{"formula": "BeZnSe2", "sg": "Pna21", "case": "at 3 GPa", "xc": "PBEsol", "remark": "without LO-TO splitting", "highest Γ-point phonon frequency [1/cm]": 544}
{"formula": "MgZn2In2O6", "sg": "#160", "xc": "r2SCAN", "total (electronic + ionic) dielectric constant": 12.1}
{"formula": "NiAg5", "sg": "Cmmm", "case": "-0.75% biaxial strain in the (001) plane", "xc": "r2SCAN", "cell volume per atom [Å³ per atom]": 16.0}
{"formula": "K2CaI3Br", "sg": "Cm", "xc": "PBEsol", "cell volume per atom [Å³ per atom]": 37.6}
{"formula": "HfZrHgIn", "sg": "#139", "case": "15 GPa", "xc": "SevenNet-0 (machine-learned potential)", "cell volume per atom [Å³ per atom]": 19.0}
{"formula": "Al2TeSBr2", "sg": "#2", "xc": "r²SCAN+D3(BJ)", "calculated VBM–CBM gap [eV]": 3.25}
{"formula": "Cd2Fe3Si", "sg": "#166", "xc": "SevenNet-0 (machine-learned potential)", "cell volume per atom [Å³ per atom]": 14.5}
{"formula": "SrCaHf3O8", "sg": "#8", "xc": "HSE06", "calculated VBM–CBM gap [eV]": 5.89}
{"formula": "Al3As2Sb", "sg": "P3m1", "case": "at 1 GPa", "xc": "B3LYP", "calculated VBM–CBM gap [eV]": 1.69}
{"formula": "KB2NbO6", "sg": "#148", "xc": "PBEsol", "remark": "doubtful", "me* [m0]": 1.13}
{"formula": "Ta3TiN2", "sg": "#156", "xc": "PET-OMat-S (machine-learned potential)", "lowest zone-centre optic mode frequency (negative when imaginary) [1/cm]": 52.69}
{"formula": "Sc2GaP", "sg": "Cmcm", "case": "+1% biaxial strain in the (001) plane", "xc": "LDA", "cell volume per atom [Å³ per atom]": 18.4}
{"formula": "PbHg2ZnS4", "sg": "#121", "xc": "PBEsol", "Debye temperature from elastic constants [K]": 126.8}
{"formula": "monoclinic silver carbonate", "case": "[001]–[010] shear strain: +2.25%", "xc": "PBEsol", "calculated VBM–CBM gap [eV]": 0.47, "experiment": "unstrained Ag2CO3 (monoclinic, P21/m): band gap 2.5 eV"}
{"formula": "Sr3PdAs4", "sg": "#71", "case": "biaxially strained by +1.2% in the (001) plane", "xc": "SOGGA", "electronic DOS in a window of about ±0.2 eV centered on the Fermi energy [states/eV per atom]": 0.294, "energy difference ΔE with respect to the unstrained lattice [meV per atom]": 1.939, "mean in-plane stress σ∥ (positive = tensile) [GPa]": 1.034}
{"formula": "Au2Cu", "sg": "#12", "xc": "HSE06", "cell volume per atom [Å³ per atom]": 15.7}
{"formula": "Na2La2SeS3", "sg": "Cm", "xc": "r²SCAN0", "remark": "doubtful: it includes the strain energy of another functional's geometry", "formation energy referenced to the R-3m phases of NaLaSe2 and NaLaS2 [meV per atom]": 3.314}
{"formula": "ZnGePSb", "sg": "#8", "xc": "r2SCAN", "cell parameter a [Å]": 7.038, "cell length b [Å]": 4.065, "lattice parameter c [Å]": 7.142, "theoretical density [g/cm3]": 5.004, "average nearest-neighbor distance [Å]": 2.404, "mean bond length at the Sb site for 4-fold coordination [Å]": 2.690}
{"formula": "RbGaGeBr6", "sg": "P312", "xc": "PBEsol", "me* [m0]": 0.83}
{"formula": "ordered Hg0.5Mg0.5Se", "sg": "#156", "xc": "PET-OMAD-S (machine-learned potential)", "remark": "without LO-TO splitting", "highest Γ-point phonon frequency [1/cm]": 283}
{"formula": "ordered In1.5Ga0.5AsBi", "sg": "#25", "case": "constrained to the In3GaAs2Sb2 lattice", "xc": "PBEsol", "calculated VBM–CBM gap [eV]": 0.00}
{"formula": "Sn3SeS5", "sg": "#156", "case": "biaxially strained by +0.75% in the (0001) plane", "xc": "rVV10", "cell volume per atom [Å³ per atom]": 24.3}
{"formula": "HfSi", "sg": "P63/mmc", "xc": "PBEsol", "remark": "doubtful", "average vF [10⁵ m/s]": 5.033}
{"formula": "PdPt5Cu2", "sg": "#139", "xc": "r²SCAN+SOC", "electronic DOS in a window of about ±0.4 eV centered on the Fermi energy [states/eV per atom]": 1.125, "formation energy referenced to the P4/mmm phases of Pt3Cu and Pd3Cu [meV per atom]": -15.24}